First-principles data

| compound | symmetry | case | method | remark | result |
|---|---|---|---|---|---|
| Ca₅P₃F | P6₃/mcm | electrons as charge carriers | r2SCAN + spin-orbit coupling | The undoped crystal's own electrons and holes change the coefficient by 10 μV/K or more up to 10¹⁸ per cm³ at 900 K, and the second set's often at heavier doping and lower temperature too. Those values hang on the gap, and on giving electrons and holes the same relaxation time. r2SCAN usually makes a gap too narrow. HSE06 gives these bands a gap of 1.33 eV | Seebeck coefficient S at T = 900 K and doping concentration 1e+18 cm⁻³ -458 uV/K; Seebeck coefficient S at T = 900 K and doping concentration 1e+19 cm⁻³ -561 uV/K; Seebeck coefficient S at T = 900 K and doping concentration 1e+20 cm⁻³ -367 uV/K; Seebeck coefficient S at T = 900 K and doping concentration 1e+21 cm⁻³ -178 uV/K |
| MgSe | R3m | holes | HSE06 + spin-orbit coupling | - | Seebeck coefficient S at T = 900 K and doping concentration 1e+18 cm⁻³ 732 uV/K; Seebeck coefficient S at T = 900 K and doping concentration 1e+19 cm⁻³ 534 uV/K; Seebeck coefficient S at T = 900 K and doping concentration 1e+20 cm⁻³ 338 uV/K; Seebeck coefficient S at T = 900 K and doping concentration 1e+21 cm⁻³ 159 uV/K |
| BaCa₆O(PO₄)₄ | R3̄m | electrons as charge carriers | HSE06 + spin-orbit coupling | - | Seebeck coefficient S at T = 900 K and doping concentration 1e+18 cm⁻³ -566 uV/K; Seebeck coefficient S at T = 900 K and doping concentration 1e+19 cm⁻³ -369 uV/K; Seebeck coefficient S at T = 900 K and doping concentration 1e+20 cm⁻³ -182 uV/K; Seebeck coefficient S at T = 900 K and doping concentration 1e+21 cm⁻³ -43 uV/K |
| scheelite SrWO₄ | I4₁/a | hole carriers | r2SCAN + spin-orbit coupling | - | Seebeck coefficient S at T = 900 K and doping concentration 1e+18 cm⁻³ 856 uV/K; Seebeck coefficient S at T = 900 K and doping concentration 1e+19 cm⁻³ 658 uV/K; Seebeck coefficient S at T = 900 K and doping concentration 1e+20 cm⁻³ 460 uV/K; Seebeck coefficient S at T = 900 K and doping concentration 1e+21 cm⁻³ 264 uV/K |
| CdGaSbSe | R3m | hole carriers | HSE06 + spin-orbit coupling | - | Seebeck coefficient S at T = 900 K and doping concentration 1e+18 cm⁻³ 484 uV/K; Seebeck coefficient S at T = 900 K and doping concentration 1e+19 cm⁻³ 319 uV/K; Seebeck coefficient S at T = 900 K and doping concentration 1e+20 cm⁻³ 160 uV/K |
| BaTi4O9 | Pmmn | electrons | HSE06 + spin-orbit coupling | - | Seebeck coefficient S at T = 900 K and doping concentration 1e+18 cm⁻³ -772 uV/K; Seebeck coefficient S at T = 900 K and doping concentration 1e+19 cm⁻³ -574 uV/K; Seebeck coefficient S at T = 900 K and doping concentration 1e+20 cm⁻³ -377 uV/K; Seebeck coefficient S at T = 900 K and doping concentration 1e+21 cm⁻³ -192 uV/K |
| CaTiTeO6 | P312 | holes | HSE06 + spin-orbit coupling | The holes are so heavy that they may hop rather than move in bands, which the calculation assumes | Seebeck coefficient S at T = 900 K and doping concentration 1e+18 cm⁻³ 868 uV/K; Seebeck coefficient S at T = 900 K and doping concentration 1e+19 cm⁻³ 669 uV/K; Seebeck coefficient S at T = 900 K and doping concentration 1e+20 cm⁻³ 471 uV/K; Seebeck coefficient S at T = 900 K and doping concentration 1e+21 cm⁻³ 272 uV/K |
| FeSi-type RuSi | P2₁3 | electrons as charge carriers | HSE06 + spin-orbit coupling | - | Seebeck coefficient S at T = 900 K and doping concentration 1e+18 cm⁻³ 0 uV/K; Seebeck coefficient S at T = 900 K and doping concentration 1e+19 cm⁻³ -81 uV/K; Seebeck coefficient S at T = 900 K and doping concentration 1e+20 cm⁻³ -388 uV/K; Seebeck coefficient S at T = 900 K and doping concentration 1e+21 cm⁻³ -259 uV/K |
| AgRhF₄ | P2₁/c | electrons as charge carriers | r2SCAN + spin-orbit coupling | The undoped crystal's own electrons and holes change the coefficient by 10 μV/K or more up to 10¹⁸ per cm³ at 600 K and up to 10¹⁹ at 900 K, and the second set's often at heavier doping and lower temperature too. Those values hang on the gap, and on giving electrons and holes the same relaxation time. r2SCAN usually makes a gap too narrow. HSE06 gives these bands a gap of 2.27 eV | Seebeck coefficient S at T = 900 K and doping concentration 1e+18 cm⁻³ -15 uV/K; Seebeck coefficient S at T = 900 K and doping concentration 1e+19 cm⁻³ -401 uV/K; Seebeck coefficient S at T = 900 K and doping concentration 1e+20 cm⁻³ -404 uV/K; Seebeck coefficient S at T = 900 K and doping concentration 1e+21 cm⁻³ -211 uV/K |
| half-Heusler ErAuSn | F-43m | holes | HSE | - | Seebeck coefficient S at T = 900 K and doping concentration 1e+18 cm⁻³ 3 uV/K; Seebeck coefficient S at T = 900 K and doping concentration 1e+19 cm⁻³ 29 uV/K; Seebeck coefficient S at T = 900 K and doping concentration 1e+20 cm⁻³ 165 uV/K; Seebeck coefficient S at T = 900 K and doping concentration 1e+21 cm⁻³ 79 uV/K |
| orthorhombic MgSiN₂ | Pna2₁ | electrons as charge carriers | HSE06 + spin-orbit coupling | - | Seebeck coefficient S at T = 900 K and doping concentration 1e+18 cm⁻³ -508 uV/K; Seebeck coefficient S at T = 900 K and doping concentration 1e+19 cm⁻³ -312 uV/K; Seebeck coefficient S at T = 900 K and doping concentration 1e+20 cm⁻³ -135 uV/K |
| As2SeS2 | R-3m | electrons | HSE06 + spin-orbit coupling | - | Seebeck coefficient S at T = 900 K and doping concentration 1e+18 cm⁻³ -620 uV/K; Seebeck coefficient S at T = 900 K and doping concentration 1e+19 cm⁻³ -446 uV/K; Seebeck coefficient S at T = 900 K and doping concentration 1e+20 cm⁻³ -266 uV/K; Seebeck coefficient S at T = 900 K and doping concentration 1e+21 cm⁻³ -152 uV/K |
| monoclinic CsHSO₄ | - | electrons as charge carriers | r2SCAN + spin-orbit coupling | - | Seebeck coefficient S at T = 900 K and doping concentration 1e+18 cm⁻³ -547 uV/K; Seebeck coefficient S at T = 900 K and doping concentration 1e+19 cm⁻³ -350 uV/K; Seebeck coefficient S at T = 900 K and doping concentration 1e+20 cm⁻³ -166 uV/K |
| ZnSbF₇ | Imma | hole carriers | HSE06 + spin-orbit coupling | - | Seebeck coefficient S at T = 900 K and doping concentration 1e+18 cm⁻³ 735 uV/K; Seebeck coefficient S at T = 900 K and doping concentration 1e+19 cm⁻³ 537 uV/K; Seebeck coefficient S at T = 900 K and doping concentration 1e+20 cm⁻³ 339 uV/K; Seebeck coefficient S at T = 900 K and doping concentration 1e+21 cm⁻³ 147 uV/K |
| KPd2O3 | R-3m | holes | HSE06 + spin-orbit coupling | - | Seebeck coefficient S at T = 900 K and doping concentration 1e+18 cm⁻³ 731 uV/K; Seebeck coefficient S at T = 900 K and doping concentration 1e+19 cm⁻³ 534 uV/K; Seebeck coefficient S at T = 900 K and doping concentration 1e+20 cm⁻³ 338 uV/K; Seebeck coefficient S at T = 900 K and doping concentration 1e+21 cm⁻³ 162 uV/K |
| MgZn₂P₂ | P3̄m1 | hole carriers | r2SCAN + spin-orbit coupling | The undoped crystal's own electrons and holes change the coefficient by 10 μV/K or more up to 10¹⁸ per cm³ at 900 K, and the second set's often at heavier doping and lower temperature too. Those values hang on the gap, and on giving electrons and holes the same relaxation time. r2SCAN usually makes a gap too narrow. HSE06 gives these bands a gap of 1.22 eV | Seebeck coefficient S at T = 900 K and doping concentration 1e+18 cm⁻³ 251 uV/K; Seebeck coefficient S at T = 900 K and doping concentration 1e+19 cm⁻³ 490 uV/K; Seebeck coefficient S at T = 900 K and doping concentration 1e+20 cm⁻³ 302 uV/K; Seebeck coefficient S at T = 900 K and doping concentration 1e+21 cm⁻³ 124 uV/K |
| skutterudite RhAs₃ | - | hole carriers | r2SCAN + spin-orbit coupling | The undoped crystal's own electrons and holes change the coefficient by 10 μV/K or more up to 10¹⁸ per cm³ at 300 K, up to 10¹⁹ at 600 K and up to 10¹⁹ at 900 K, and the second set's often at heavier doping and lower temperature too. Those values hang on the gap, and on giving electrons and holes the same relaxation time. r2SCAN can close a real gap. HSE06 gives these bands a gap of 0.04 eV | Seebeck coefficient S at T = 900 K and doping concentration 1e+18 cm⁻³ 32 uV/K; Seebeck coefficient S at T = 900 K and doping concentration 1e+19 cm⁻³ 43 uV/K; Seebeck coefficient S at T = 900 K and doping concentration 1e+20 cm⁻³ 72 uV/K |
| antifluorite Rb₂O | Fm3̄m | hole carriers | r2SCAN + spin-orbit coupling | - | Seebeck coefficient S at T = 900 K and doping concentration 1e+18 cm⁻³ 935 uV/K; Seebeck coefficient S at T = 900 K and doping concentration 1e+19 cm⁻³ 737 uV/K; Seebeck coefficient S at T = 900 K and doping concentration 1e+20 cm⁻³ 539 uV/K; Seebeck coefficient S at T = 900 K and doping concentration 1e+21 cm⁻³ 340 uV/K |
| Ba2SrO3 | Fddd | holes | HSE06 + spin-orbit coupling | - | Seebeck coefficient S at T = 900 K and doping concentration 1e+18 cm⁻³ 813 uV/K; Seebeck coefficient S at T = 900 K and doping concentration 1e+19 cm⁻³ 614 uV/K; Seebeck coefficient S at T = 900 K and doping concentration 1e+20 cm⁻³ 416 uV/K; Seebeck coefficient S at T = 900 K and doping concentration 1e+21 cm⁻³ 218 uV/K |
| AgBiSnS₃ | P2₁/m | electrons as charge carriers | r2SCAN + spin-orbit coupling | The undoped crystal's own electrons and holes change the coefficient by 10 μV/K or more up to 10¹⁸ per cm³ at 900 K, and the second set's often at heavier doping and lower temperature too. Those values hang on the gap, and on giving electrons and holes the same relaxation time. r2SCAN usually makes a gap too narrow. HSE06 gives these bands a gap of 1.23 eV | Seebeck coefficient S at T = 900 K and doping concentration 1e+18 cm⁻³ -423 uV/K; Seebeck coefficient S at T = 900 K and doping concentration 1e+19 cm⁻³ -503 uV/K; Seebeck coefficient S at T = 900 K and doping concentration 1e+20 cm⁻³ -314 uV/K; Seebeck coefficient S at T = 900 K and doping concentration 1e+21 cm⁻³ -132 uV/K |
| Hf3O3N2 | Cm | holes | r2SCAN + spin-orbit coupling | - | Seebeck coefficient S at T = 900 K and doping concentration 1e+18 cm⁻³ 798 uV/K; Seebeck coefficient S at T = 900 K and doping concentration 1e+19 cm⁻³ 600 uV/K; Seebeck coefficient S at T = 900 K and doping concentration 1e+20 cm⁻³ 402 uV/K; Seebeck coefficient S at T = 900 K and doping concentration 1e+21 cm⁻³ 208 uV/K |
| YSiF₇ | P2₁ | hole carriers | HSE06 + spin-orbit coupling | The holes are so heavy that they may hop rather than move in bands, which the calculation assumes | Seebeck coefficient S at T = 900 K and doping concentration 1e+18 cm⁻³ 963 uV/K; Seebeck coefficient S at T = 900 K and doping concentration 1e+19 cm⁻³ 765 uV/K; Seebeck coefficient S at T = 900 K and doping concentration 1e+20 cm⁻³ 567 uV/K; Seebeck coefficient S at T = 900 K and doping concentration 1e+21 cm⁻³ 370 uV/K |
| InAlP2 | I-42d | holes | r2SCAN + spin-orbit coupling | - | Seebeck coefficient S at T = 900 K and doping concentration 1e+18 cm⁻³ 720 uV/K; Seebeck coefficient S at T = 900 K and doping concentration 1e+19 cm⁻³ 522 uV/K; Seebeck coefficient S at T = 900 K and doping concentration 1e+20 cm⁻³ 326 uV/K; Seebeck coefficient S at T = 900 K and doping concentration 1e+21 cm⁻³ 147 uV/K |
| CaTi₂O₅ | C2 | electrons as charge carriers | HSE06 + spin-orbit coupling | - | Seebeck coefficient S at T = 900 K and doping concentration 1e+18 cm⁻³ -669 uV/K; Seebeck coefficient S at T = 900 K and doping concentration 1e+19 cm⁻³ -471 uV/K; Seebeck coefficient S at T = 900 K and doping concentration 1e+20 cm⁻³ -277 uV/K; Seebeck coefficient S at T = 900 K and doping concentration 1e+21 cm⁻³ -108 uV/K |
| Bi3AsSe3 | P21/m | electrons | r2SCAN + spin-orbit coupling | The undoped crystal's own electrons and holes change the coefficient by 10 μV/K or more up to 10¹⁹ per cm³ at 300 K, up to 10¹⁹ at 600 K and up to 10²⁰ at 900 K, and the second set's often at heavier doping and lower temperature too. Those values hang on the gap, and on giving electrons and holes the same relaxation time. r2SCAN usually makes a gap too narrow. HSE06 gives these bands a gap of 0.04 eV | Seebeck coefficient S at T = 900 K and doping concentration 1e+18 cm⁻³ -63 uV/K; Seebeck coefficient S at T = 900 K and doping concentration 1e+19 cm⁻³ -77 uV/K; Seebeck coefficient S at T = 900 K and doping concentration 1e+20 cm⁻³ -145 uV/K; Seebeck coefficient S at T = 900 K and doping concentration 1e+21 cm⁻³ -85 uV/K |
| SrGa₂Te₄ | I422 | hole carriers | r2SCAN + spin-orbit coupling | The undoped crystal's own electrons and holes change the coefficient by 10 μV/K or more up to 10¹⁸ per cm³ at 600 K and up to 10¹⁹ at 900 K, and the second set's often at heavier doping and lower temperature too. Those values, of which some even have their sign reversed, hang on the gap, and on giving electrons and holes the same relaxation time. r2SCAN usually makes a gap too narrow. HSE06 gives these bands a gap of 0.71 eV | Seebeck coefficient S at T = 900 K and doping concentration 1e+18 cm⁻³ -99 uV/K; Seebeck coefficient S at T = 900 K and doping concentration 1e+19 cm⁻³ 227 uV/K; Seebeck coefficient S at T = 900 K and doping concentration 1e+20 cm⁻³ 256 uV/K; Seebeck coefficient S at T = 900 K and doping concentration 1e+21 cm⁻³ 117 uV/K |
| Ba₄AsPO | Cmcm | hole carriers | HSE06 + spin-orbit coupling | - | Seebeck coefficient S at T = 900 K and doping concentration 1e+18 cm⁻³ 662 uV/K; Seebeck coefficient S at T = 900 K and doping concentration 1e+19 cm⁻³ 470 uV/K; Seebeck coefficient S at T = 900 K and doping concentration 1e+20 cm⁻³ 284 uV/K; Seebeck coefficient S at T = 900 K and doping concentration 1e+21 cm⁻³ 136 uV/K |
| WMoS₄ | P6̄m2 | electrons as charge carriers | r2SCAN + spin-orbit coupling | The undoped crystal's own electrons and holes change the coefficient by 10 μV/K or more up to 10¹⁸ per cm³ at 900 K, and the second set's often at heavier doping and lower temperature too. Those values hang on the gap, and on giving electrons and holes the same relaxation time. r2SCAN usually makes a gap too narrow. HSE06 gives these bands a gap of 1.34 eV | Seebeck coefficient S at T = 900 K and doping concentration 1e+18 cm⁻³ -571 uV/K; Seebeck coefficient S at T = 900 K and doping concentration 1e+19 cm⁻³ -540 uV/K; Seebeck coefficient S at T = 900 K and doping concentration 1e+20 cm⁻³ -346 uV/K; Seebeck coefficient S at T = 900 K and doping concentration 1e+21 cm⁻³ -161 uV/K |
| SrCaMgAsP | Cmc2₁ | hole carriers | r2SCAN + spin-orbit coupling | - | Seebeck coefficient S at T = 900 K and doping concentration 1e+18 cm⁻³ 655 uV/K; Seebeck coefficient S at T = 900 K and doping concentration 1e+19 cm⁻³ 458 uV/K; Seebeck coefficient S at T = 900 K and doping concentration 1e+20 cm⁻³ 270 uV/K; Seebeck coefficient S at T = 900 K and doping concentration 1e+21 cm⁻³ 119 uV/K |
| cristobalite-type GeO₂ | P4₁2₁2 | electrons as charge carriers | HSE06 + spin-orbit coupling | - | Seebeck coefficient S at T = 900 K and doping concentration 1e+18 cm⁻³ -533 uV/K; Seebeck coefficient S at T = 900 K and doping concentration 1e+19 cm⁻³ -337 uV/K; Seebeck coefficient S at T = 900 K and doping concentration 1e+20 cm⁻³ -155 uV/K |
| Hg₃O₂Cl₂ | P2₁/c | electrons as charge carriers | HSE06 + spin-orbit coupling | - | Seebeck coefficient S at T = 900 K and doping concentration 1e+18 cm⁻³ -462 uV/K; Seebeck coefficient S at T = 900 K and doping concentration 1e+19 cm⁻³ -268 uV/K; Seebeck coefficient S at T = 900 K and doping concentration 1e+20 cm⁻³ -103 uV/K |
| Na3AlP2 | Ibam | holes | r2SCAN + spin-orbit coupling | - | Seebeck coefficient S at T = 900 K and doping concentration 1e+18 cm⁻³ 790 uV/K; Seebeck coefficient S at T = 900 K and doping concentration 1e+19 cm⁻³ 592 uV/K; Seebeck coefficient S at T = 900 K and doping concentration 1e+20 cm⁻³ 393 uV/K; Seebeck coefficient S at T = 900 K and doping concentration 1e+21 cm⁻³ 195 uV/K |